Calculated properties

1. Me-amd adsorbed on Ru(10-11), Me-amd: N,N'-dimethylacetamidinate: optB88-vdW//rev-vdW-DF2 (remark: the same calculation in rev-vdW-DF2 missed its lab check) E$_{form}$ (ref. CH$_4$(g), NH$_3$(g), H$_2$(g)) 1.98 eV
2. dissociation of adsorbed SiFN(CH$_3$)$_2$ into SiN(CH$_3$)$_2$* and F* on Si-terminated TaSi$_2$(10-12): RPBE//rev-vdW-DF2 reaction barrier measured from the adsorbed reactant 0.83 eV